Crystal & Case & Theory & Remark & Reaction energy from the separated reactants to the separated products [eV] & Energy of reaction at the most favorable site found, from isolated reactants to desorbed products [eV] & Energy change from the separated reactants to the products as adsorbed, desorption not included [eV] & Energy change on desorption of both gaseous products [eV] \\
\hline
amorphous SiO$_2$ slab with an areal density of 4.1 OH per nm² & etch step (*O)3Si(OH) + HCl(g) + H2O(g) → (*O)3SiCl + H2O(g) + H2O(g) (HCl replacing OH, with H2O as the proton's relay), initial first coordination shell of one Si: four O neighbors at 1.59, 1.61, 1.64, 1.65 Å, in-plane cell area 1.45 nm² & rev-vdW-DF2//r2SCAN+rVV10 & not checked against measurements; one patch of a glass that a learned potential made; one site of one small amorphous model; the surface is metastable, as it has a lower form & 0.50 & 0.39 & -0.16 & 0.67 \\